crystal & symmetry & case & functional & remark & highest optical phonon frequency at Γ [1/cm] \\
\hline
InAlPAs & Pmm2 & +3% uniaxial strain along [001] & PBEsol & without LO-TO splitting & 392 \\
PbTiAs$_2$O$_8$ & P-3 & - & MACE-MPA-0 (machine-learned potential) & without LO-TO splitting & 884 \\
CsMg4N2As & P4/mmm & - & PET-MAD-S 1.6 (machine-learned potential) & without LO-TO splitting & 475 \\
TaGe & P6$_3$/mmc & - & r2SCAN & without LO-TO splitting & 296 \\
TiV$_3$Mn$_8$ & P-4m2 & - & PET-OMat-S (machine-learned potential) & without LO-TO splitting & 379 \\
Ta$_2$WMoCo$_8$ & P3m1 & - & SevenNet-l3i5 (machine-learned potential) & without LO-TO splitting & 374 \\
CsLiGeF$_6$ & P312 & - & PET-MAD-S 1.6 (machine-learned potential) & without LO-TO splitting & 604 \\
RbScTe$_2$ & P6$_3$/mmc & - & PBEsol & without LO-TO splitting & 243 \\
VCuGa2 & P4/mmm & - & PBEsol & without LO-TO splitting & 287 \\
Co$_2$In$_3$MnS$_8$ & R-3m & - & SevenNet-l3i5 (machine-learned potential) & without LO-TO splitting & 293 \\
Na$_3$PuO$_4$ & Fmmm & +3.6% biaxial strain parallel to (001) & PBEsol & without LO-TO splitting & 591 \\
Hg$_2$Cd$_5$S$_7$ & I-4m2 & - & LDA & without LO-TO splitting & 315 \\
Ba$_3$Fe$_2$GeO$_9$ & P-3m1 & - & SevenNet-l3i5 (machine-learned potential) & without LO-TO splitting & 533 \\
InSnBi & Cm & - & PET-OMat-S (machine-learned potential) & without LO-TO splitting & 117 \\
Bi$_4$P$_3$Se & Pm & - & PBEsol & without LO-TO splitting & 252 \\
Ge$_3$Si & P2$_1$/m & +2% biaxial strain parallel to (001) & PBEsol & without LO-TO splitting & 443 \\
MgMo$_5$Se$_8$ & F-43m & - & PET-OMat-S (machine-learned potential) & without LO-TO splitting & 364 \\
K2ZrTaO6 & Fm-3m & - & LDA & without LO-TO splitting & 882 \\
LaCuF$_4$ & P4/mmm & - & r2SCAN & without LO-TO splitting & 387 \\
LaPtSn$_2$Si & I4mm & - & PBEsol & without LO-TO splitting & 380 \\
FeNi3B4 & Pmm2 & - & MACE-MPA-0 (machine-learned potential) & without LO-TO splitting & 673 \\
CBr$_2$OS & P2$_1$/c & - & HSE06+D3(BJ) & without LO-TO splitting & 1867 \\
ZrGaAl2 & P4/mmm & - & HSE06 & without LO-TO splitting & 317 \\
Sc$_5$Ga$_3$N$_8$ & Cmm2 & - & PET-OMat-S (machine-learned potential) & without LO-TO splitting & 666 \\
GePBr & P6$_3$mc & 2 GPa & r2SCAN+D3(BJ) & without LO-TO splitting & 368 \\
HfNbCoSi$_2$ & C2/m & - & PET-OMat-S (machine-learned potential) & without LO-TO splitting & 468 \\
Y3Ni3Sn & Cmcm & - & PBEsol & without LO-TO splitting & 228 \\
Au$_5$Pd$_2$Zn & I4/mmm & - & MACE-MPA-0 (machine-learned potential) & without LO-TO splitting & 159 \\
Ru$_3$Ge & P6$_3$/mmc & - & PET-OMat-S (machine-learned potential) & without LO-TO splitting & 238 \\
KSbF$_6$ (potassium hexafluoroantimonate) & Fm-3m & +0.5% [001] uniaxial strain & PBEsol & without LO-TO splitting & 641 \\
CoNiAgCu & Pmm2 & - & PBEsol & without LO-TO splitting & 269 \\
W6NiGa & Pm-3 & - & SevenNet-0 (machine-learned potential) & without LO-TO splitting & 252 \\